According to DFT (r2SCAN), monoclinic NiOF3 (C2/m) (-2.4% uniaxial strain along [010], other dimensions held) has a total magnetic moment per atom of 0.40 μ_B/atom.
At the HSE12 level, Fe7Mo6 mu phase shows a total magnetic moment per atom of 1.54 μ_B/atom.
According to PBEsol+SOC, D03-ordered Fe3Al (+1.5% uniaxial strain along [110], other dimensions held) has a total magnetic moment per atom of 1.47 μ_B/atom. In the lab, unstrained Fe3Al (Fm-3m) shows a saturation moment per atom of 1.3 μB.
At the DFT (r2SCAN) level, trigonal Fe5Sn (P-3m1) (-4.5% biaxial strain in the (0001) plane) shows a total magnetic moment per atom of 2.10 μ_B/atom.
At the DFT (PBEsol) level, CuCo5 (Cmmm) (remark: doubtful) shows a total magnetic moment per atom of 1.33 μ_B/atom.
According to r2SCAN+SOC, MnS2 (P42/mnm) has a total magnetic moment per atom of 0.00 μ_B/atom.
At the DFT (PBEsol) level, cubic CsCrO2 (Fd-3m) shows a total magnetic moment per atom of 0.75 μ_B/atom.
At the hybrid DFT (HSE06) level, trigonal Fe2Mn (P-3m1) shows a total magnetic moment per atom of 2.98 μ_B/atom.
According to DFT (r2SCAN), hexagonal Ba4Co2AuZn (P-6m2) (on the lattice of Ba4Rh2AuZn) has a total magnetic moment per atom of 0.30 μ_B/atom.
At the DFT (r2SCAN) level, hexagonal FeS (P-6m2) (at 12 GPa) (remark: not the ground state) shows a total magnetic moment per atom of 1.67 μ_B/atom.
At the SCAN+rVV10 level, tetragonal YMn2B2 (I4/mmm) shows a total magnetic moment per atom of 0.82 μ_B/atom.
According to hybrid DFT (HSE06), trigonal HfMnCrO6 (P312) (on the lattice of TiMnCrO6) has a total magnetic moment per atom of 0.56 μ_B/atom.
At the SOGGA level, monoclinic ordered MnTe0.375Se0.625 (Cm) (remark: not the ground state) shows a total magnetic moment per atom of 1.49 μ_B/atom.
According to PBEsol+U+SOC, monoclinic Cu2MnSiSSe3 (Cm) has a total magnetic moment per atom of 0.62 μ_B/atom.
At the PBE+U level, orthorhombic CsScFe2F10 (Pmma) shows a total magnetic moment per atom of 0.00 μ_B/atom.
According to HSE06+D3(BJ), Zr2VS4Se2 (P3m1) (at 6 GPa) has a total magnetic moment per atom of 0.11 μ_B/atom.
At the MVS level, tetragonal SmNiRuGe2 (I-4m2) (at 3 GPa) shows a total magnetic moment per atom of 1.16 μ_B/atom.
According to PBEsol+SOC, hexagonal Co6BSiGe (P-6) (spins ferromagnetic) has a total magnetic moment per atom of 0.52 μ_B/atom.
According to MS-PBEl, MnNi5Ga2 (I4/mmm) (remark: not the ground state) has a total magnetic moment per atom of 0.68 μ_B/atom.
According to HSE06+SOC, NpS (Fm-3m) has a total magnetic moment per atom of 1.69 μ_B/atom.
At the DFT (r2SCAN) level, orthorhombic Mn4Pt2CuAg (C222) (+3% biaxial strain in the (001) plane) (remark: doubtful: the result may have an error that comes from the set-up or the analysis) shows a total magnetic moment per atom of 0.00 μ_B/atom.
According to hybrid DFT (HSE06), W5Mn3 (I4/mmm) has a total magnetic moment per atom of 0.66 μ_B/atom.
At the DFT (r2SCAN) level, monoclinic CrBiS2 (C2/m) shows a total magnetic moment per atom of 0.00 μ_B/atom.
At the DFT (r2SCAN) level, tetragonal PdPt4Ni3 (I4/mmm) (remark: doubtful) shows a total magnetic moment per atom of 0.57 μ_B/atom.